Calculated properties

An Au–H defect pair (Au_Si–Hᵢ) in c-Si (charge -2, atom: Au with 1 H at 1.62 Å and 4 Si at 2.37 to 2.40 Å, part of the defect) was studied in r2SCAN ΔSCF (remark: such values missed their lab check, which had only other elements; the reference defect: the ground state's spin is unsure; one k-point can split like atoms by about 0.3 eV; the frozen core may make Au's shifts too large; less sure, as charge may have moved towards the hole), where its ΔEB(Au 4f) relative to Au_Si (q = -1) equals 0.02 eV and its final-state screening term in ΔEB(Au 4f) relative to Au_Si(q = -1) equals 0.05 eV.

CH adsorbed on Ni/Si-terminated NiSi(010) (axes b < a < c) was studied in r2SCAN+rVV10//rev-vdW-DF2 (remark: the same calculation in rev-vdW-DF2 missed its lab check), where its formation energy ΔEf with respect to gaseous CH₄ and H₂ equals 0.85 eV.

A C atom (bonded to O and 2 C) of intact adsorbed acetylacetone (enol) on clean m-ZrO₂(1̄11) (coverage 0.75 per nm²) was studied in HSE06 ΔSCF on r2SCAN+rVV10 geometries (remark: its lab check passed, but had no case like this; at best metastable, as a reacted form is lower), where its BE(C 1s) relative to E_vac of the surface prior to adsorption (single-line experimental calibration) equals 291.20 eV.

gaseous Ta(NtBu)F3 (name: (tert-butylimido)trifluorotantalum) was studied in ωB97M-V without VV10//ωB97X-D3(BJ), where its net dipole moment equals 1.48 D.

the aqueous cleavage of the Si-O bond of Si(OH)F2-OSiH3 (a cluster model of SiO2) by HF2⁻ (3 further explicit waters, etchant at 1 mol/L, associative path) was studied in B3LYP-D4/C-PCM (remark: this method missed its lab check), where its free energy difference at 25 °C between the two points that fix the ωB97M-V barrier (upper minus lower) equals 38.3 kJ mol⁻¹.

CoSi₂ (space group Fm3̄m) (fluorite-type structure, under a constant hydrostatic pressure of 4 GPa, in tension along [111], other stresses relaxed, stress and strain counted from the hydrostatic state) was studied in r2SCAN (remark: the structure may change to another form before the highest stress), where its enthalpy per atom at 22.5% tensile strain relative to zero strain equals 291.1 meV atom⁻¹.

Si–N bond cleavage in Si(CH₃)₂(NH₂)-NHSiH₃ (a cluster model of SiCN) by F⁻ in aqueous solution (3 further explicit waters, etchant at 1 mol/L, associative path) was studied in PBE0-D3(BJ)/SMD//B3LYP-D4 (remark: this method missed its lab check; the change with temperature is unreliable; ωB97M-V's Si-N barriers are far below those from measured etch rates), where its log10 of the reaction rate per bond in 1/s from the Eyring equation at 80 °C with 1 M etchant equals -2.9.

Within r2SCAN ΔSCF on r2SCAN+rVV10 geometries, a C atom (bonded to H, O and 2 C) of intact adsorbed AlMe2(OiPr) on dehydrated a-SiO₂ (strained, exposed Si sites, 1.4 free OH nm⁻²) (coverage 0.69 per nm²) (remark: not checked against measurements; one small patch, and a learned potential made the glass; the surface is metastable, as it has a lower form; at best metastable, as a reacted form is lower) is found to have a chemical shift of the C 1s binding energy against C with H, O and 2 C neighbours in a free dimethylaluminium isopropoxide (DMAI) molecule of 0.87 eV, an initial-state part of the C 1s shift (relative to C bonded to H, O and 2 C in gaseous AlMe2(OiPr)) of 1.58 eV and a final-state (screening) part of the C 1s shift (relative to C bonded to H, O and 2 C in gaseous AlMe2(OiPr)) of -0.71 eV.

Ge-doped GaAs (F-43m, 6.9×10²⁰ cm⁻³, 3.12% of As sites substituted) (periodic array of neutral dopants, at the undoped r2SCAN lattice, no spin-orbit coupling) was studied in LAK on r2SCAN geometries (remark: the same calculation in HSE06 missed its lab check), where its upward shift of the absorption onset energy equals 0.334 eV, its hole optical mass equals 0.422 mₑ and its unscreened Drude plasma energy equals 1.50 eV.

Within DD-RSH-CAM, W in an interstitial position (Wᵢ) in In₃AlAs₄ (space group P4̄3m) (an ordered alloy) (remark: a lower state may be missing; spin-orbit coupling matters here, and is left out; less sure for a partly filled d or f shell; this method missed its lab check) is found to have a trap level Et − Ev (+2/+3) of 0.50 eV, a trap depth Ec − Et (+2/+3) of 0.65 eV, a trap level Et − Ev (+1/+2) of 0.82 eV, a trap depth Ec − Et (+1/+2) of 0.33 eV, a trap level Et − Ev (0/+1) of 1.11 eV and a trap depth Ec − Et (0/+1) of 0.04 eV.

the reaction NH₃* + Cl* → NH₂* + HCl* on Al-terminated Al₃Ta(110) was studied in optB88-vdW//rev-vdW-DF2 (remark: not checked against measurements), where its reaction energy at infinite separation of the adsorbed species equals 0.99 eV.

OH⁻ formation from gaseous CrO(OH) by electron-induced ion-pair dissociation, leaving CrO⁺ was studied in B2GP-PLYP-D3(BJ)//ωB97X-D3(BJ) (remark: not checked against measurements; spin-contaminated), where its thermochemical reaction threshold ΔE(0 K) equals 11.49 eV.

An O atom (bonded to 2 In, 1 Ga and 1 Zn at 1.94 to 2.25 Å) in a-In–Ga–Zn–O with cation ratio In:Ga:Zn = 2:1:1 (defect-free, quenched sample 6) was studied in r2SCAN with semicore states (remark: such values missed their lab check; a learned potential made the glass; the sign means little, as η is near 1), where its ¹⁷O QCC (C_Q) equals 1.98 MHz.

Within a collision-limit estimate on ωB97M(2)//PBE0-D3(BJ), the gas-phase reaction InH → In + H (remark: not checked against measurements; spin-orbit coupling is treated only roughly) is found to have a maximum possible log10 k∞ at 200 °C, k∞ in s⁻¹ of -11.6, a maximum possible log10 k∞ at 300 °C, k∞ in s⁻¹ of -6.9 and a maximum possible log10 k∞ at 400 °C, k∞ in s⁻¹ of -3.7.

Within transition-state theory on rev-vdW-DF2//r2SCAN+rVV10, the reaction N-H* + MoOCl4 → N-MoOCl3* + HCl on amorphous Si₂N₂O surface model with NH₂, OH and NH groups at respective areal densities of 1.7, 3.4 and 3.4 nm⁻² (1.18 nm² cell, gas at 10 Pa) (remark: this method missed its lab check on sticking probabilities; a lower path may exist; its edge-sharing tetrahedra may be unusually reactive; its electronic state is in doubt; one patch of a glass that a learned potential made; other bonds change too; the slab has a lower form; with estimated vibrations) is found to have a log10 of the net rate per site in s⁻¹ at 150 °C, ignoring competing reactions of -0.6, a log10 of the net rate per site in s⁻¹ at 250 °C, ignoring competing reactions of -0.8, a log10 of the net rate per site in s⁻¹ at 350 °C, ignoring competing reactions of -0.9 and a log10 of the net rate per site in s⁻¹ at 450 °C, ignoring competing reactions of -1.0.

one substitutional hafnium atom on the molybdenum sublattice 2.4 Å below the hexagonal MoSi₂(101̄1) surface terminated by silicon was studied in BEEF-vdW on rescaled rev-vdW-DF2 geometries (remark: the same calculation in rev-vdW-DF2 missed its lab check on pure metals), where its reaction energy ΔE for host + Hf(s) → Hf-substituted host + Mo(s) equals 0.50 eV and its energy of segregation from the corresponding site 4.6 Å deep to this site (negative if favorable) equals 0.19 eV.

the gas-phase ion-pair formation e⁻ + InMe(OiPr) → InMe⁻ + OiPr⁺ (rearranged) + e⁻ was studied in ωB97M-V//ωB97X-D3(BJ) (remark: not checked against measurements), where its thermochemical reaction threshold ΔE(0 K) equals 7.35 eV.

the aqueous cleavage of the Si-N bond of Si(SiH3)(NH2)2-NHSiH3 (a cluster model of silicon-rich nitride) by H3PO4 (3 further explicit waters, etchant at 1 mol/L, associative path) was studied in ωB97M-V/SMD//B3LYP-D4 (remark: this method missed its lab check; the change with temperature is unreliable; probably overstates the barrier, as another protonated group would leave first; ωB97M-V's Si-N barriers are far below those from measured etch rates), where its ΔG‡(80 °C, largest rise from reactants or any earlier minimum) equals 69.8 kJ mol⁻¹, its log10 of the reaction rate per bond in 1/s from the Eyring equation at 80 °C with 1 M etchant equals 2.5, its ΔG‡(160 °C, largest rise from reactants or any earlier minimum) equals 72.7 kJ mol⁻¹ and its log10 of the reaction rate per bond in 1/s from the Eyring equation at 160 °C with 1 M etchant equals 4.2.

Within r2SCAN+rVV10, HfI₄(ads) on clean Cu(111) (coverage 1.14 per nm², intact) (remark: this method missed its lab check) is found to have an adsorbate binding energy Eb (more negative = stronger binding) of -2.82 eV.

Sn-doped 4H-SiC (P6₃mc, 1.0×10²¹ cm⁻³, 2.08% of C sites substituted) (periodic array of neutral dopants, site beside 4 Si (hexagonal), at the undoped r2SCAN lattice, site symmetry 3m, no spin-orbit coupling) was studied in r2SCAN (remark: not checked against measurements; another form is close in energy, and other methods may prefer it), where its root-mean-square matrix element for electron scattering by dopants, multiplied by the cell volume, at wavevector transfer 1.18 Å⁻¹ and 0.00 eV from the band edge equals 56 eV Å³.

Within r2SCAN+rVV10//rev-vdW-DF2, the C₂H₅ adsorbate on an ε-TaN(101̄1) slab with N termination (remark: the same calculation in rev-vdW-DF2 missed its lab check) is found to have a formation energy ΔEf with respect to gaseous CH₄ and H₂ of 0.07 eV.

Vacancy-assisted diffusion of substitutional Mo on Nb sites in Nb (space group Im3̄m) (path: the lowest for long-range travel) was studied in RPBE (remark: a rival form or path lies close; an unconfirmed saddle; the same calculation in PBEsol missed its lab check), where its ΔP_min, lowest principal value of the transition-state elastic dipole tensor less the orientational average of the ground-state one (P > 0 for expansion) equals -3.3 eV, its second-largest eigenvalue of the migration dipole tensor P_sad − ⟨Pgs⟩, ground state averaged over its orientations, positive sign for dilation equals 2.4 eV and its max. principal value of the migration dipole tensor, transition state minus orientational average of the ground state (> 0 for expansion) equals 2.4 eV.

The reaction SiHCl3(g) → SiHCl2* + Cl* (dissociative adsorption; the two halves go to facing atoms of two dimer rows) at whichever two nearby dimer atoms give the lowest path (bare Ge and bare Ge) on clean germanium (001) 2×1 surface under an equibiaxial in-plane strain of +1.5% (2.64 nm² cell) was studied in r2SCAN+rVV10 (remark: this method missed its lab check on barriers), where its Ea from the adsorbed state equals 0.06 eV, its energy of the transition state above the separated reactants equals -0.43 eV, its backward reaction barrier equals 0.85 eV and its overall barrier height, largest energy difference between any state and a later, higher one equals 0.06 eV.

Within HSE06 on r2SCAN geometries, an O atom (bonded to 2 In and 2 Zn; to 2 In and 1 Zn without the defect; 3.28 Å from the defect) at an O vacancy holding two H (charge +2; as one H on metal and a hydroxyl; the missing O was bonded to 2 In and 2 Zn; nearest metals Zn at 1.9 Å, Zn at 2.0 Å, In at 2.3 Å, In at 2.7 Å and Ga at 3.5 Å) in low-density amorphous structure of InGaZnO₄ at 5.24 grams per cubic centimetre (remark: such values missed their lab check; a learned potential made the glass) is found to have a ¹⁷O QCC (C_Q) of -2.01 MHz.